## α-quartz germania in P3121, trigonal, Ag-on-Ge substitution
r2SCAN results
distance between Ag and its nearest neighbor O in the +3 charge state: 1.93 angstrom
displacement of Ag from the lattice site in charge state +3: 1.90 angstrom
distance between Ag and its nearest neighbor O in the +2 charge state: 2.00 angstrom
displacement of Ag from the lattice site in charge state +2: 1.82 angstrom
distance between Ag and its nearest neighbor O in the 0 charge state: 1.93 angstrom
displacement of Ag from the lattice site in charge state 0: 0.55 angstrom

## magnesium aluminum oxide spinel, Ag-on-Mg substitution
r2SCAN results
distance between Ag and its nearest neighbor O in the +2 charge state: 2.03 angstrom
displacement of Ag from the lattice site in charge state +2: 0.01 angstrom
distance between Ag and its nearest neighbor O in the -1 charge state: 2.13 angstrom
displacement of Ag from the lattice site in charge state -1: 0.00 angstrom

## YAG (yttrium aluminum garnet) in Ia-3d, cubic, Ag-on-Al substitution, on the 16a site with 6 O neighbours at a mean 1.92 Å
DD-RSH-CAM results
distance between Ag and its nearest neighbor O in the -1 charge state: 2.13 angstrom
displacement of Ag from the lattice site in charge state -1: 0.00 angstrom
distance between Ag and its nearest neighbor O in the -2 charge state: 2.32 angstrom
displacement of Ag from the lattice site in charge state -2: 0.01 angstrom

## dysprosia (Dy2O3) in Ia-3, cubic, Ag interstitial defect
DD-RSH-CAM results
distance between Ag and its nearest neighbor O in the +3 charge state: 2.20 angstrom
distance between Ag and its nearest neighbor O in the +2 charge state: 2.19 angstrom
distance between Ag and its nearest neighbor O in the +1 charge state: 2.35 angstrom

## wurtzite beryllia in P63mc, hexagonal, Ag-on-Be substitution
r2SCAN results
distance between Ag and its nearest neighbor O in the +2 charge state: 1.96 angstrom
displacement of Ag from the lattice site in charge state +2: 0.25 angstrom
distance between Ag and its nearest neighbor O in the +1 charge state: 1.97 angstrom
displacement of Ag from the lattice site in charge state +1: 0.21 angstrom
distance between Ag and its nearest neighbor O in the -1 charge state: 2.07 angstrom
displacement of Ag from the lattice site in charge state -1: 0.06 angstrom

## cubic STO, Ag-on-Sr substitution
r2SCAN results
distance between Ag and its nearest neighbor O in the +3 charge state: 2.07 angstrom
displacement of Ag from the lattice site in charge state +3: 0.63 angstrom
distance between Ag and its nearest neighbor O in the +1 charge state: 2.11 angstrom
displacement of Ag from the lattice site in charge state +1: 0.74 angstrom

## ferroelectric LN, Ag-on-Nb substitution
HSE06 results
distance between Ag and its nearest neighbor O in the +6 charge state: 1.92 angstrom
displacement of Ag from the lattice site in charge state +6: 0.40 angstrom
distance between Ag and its nearest neighbor O in the +5 charge state: 1.93 angstrom
displacement of Ag from the lattice site in charge state +5: 0.41 angstrom
distance between Ag and its nearest neighbor O in the +4 charge state: 1.95 angstrom
displacement of Ag from the lattice site in charge state +4: 0.36 angstrom

## trigonal yttrium oxyfluoride, Ag-on-Y substitution
r2SCAN results
remark: this charge state isn't settled
distance between Ag and its nearest neighbor O in the +3 charge state: 1.97 angstrom
displacement of Ag from the lattice site in charge state +3: 0.85 angstrom
distance between Ag and its nearest neighbor O in the 0 charge state: 1.96 angstrom
displacement of Ag from the lattice site in charge state 0: 0.87 angstrom